First-principles data

Calculations on a film with its surfaces parallel to the (110) planes of Pd<sub>4</sub>AuCu (film thickness ~12 Å) with DFT-r2SCAN yield a computed band gap of 0.00 eV.